DFT results

La3Co2O9 (Cc)
functional: HSE06
calculated energy band gap: 1.90 eV

Mg10TiSnO8(BO3)4 (C2/m, #12)
functional: HSE06
calculated energy band gap: 5.22 eV

CsKNaF3 (P2_1/m, #11)
functional: HSE06
calculated energy band gap: 7.70 eV

BaIrIn4 (Pmma, #51)
functional: r2SCAN
calculated energy band gap: 0.00 eV

Bi-2212 (Bi2212) (I4/mmm, #139)
functional: r2SCAN+rVV10
calculated energy band gap: 0.00 eV

Cs2TcCl2F4 (C2/m)
functional: HSE06
calculated energy band gap: 3.92 eV

BaRuSi (Cmcm, #63)
functional: HSE06
calculated energy band gap: 0.00 eV

Cs3SbO3 (P2_13, #198)
functional: HSE06
calculated energy band gap: 4.25 eV

Ta3VO8 (Cm, #8)
functional: HSE06
calculated energy band gap: 0.00 eV

Sr3MgZn2 (P4/mmm, #123)
functional: r2SCAN
calculated energy band gap: 0.00 eV

KHg2Br5 (P2_1/m, #11)
functional: r2SCAN+rVV10
calculated energy band gap: 2.24 eV

IrZn13 (C2/m, #12)
functional: r2SCAN
calculated energy band gap: 0.00 eV

UOBr (R-3m)
functional: HSE06
calculated energy band gap: 0.29 eV

CrCoNi14 (Amm2, #38)
functional: r2SCAN
calculated energy band gap: 0.00 eV

Rb3CeU2S6 (C2/m, #12)
functional: HSE06
calculated energy band gap: 0.80 eV

Cs4Au2BiSb (Amm2)
functional: r2SCAN+rVV10
calculated energy band gap: 1.25 eV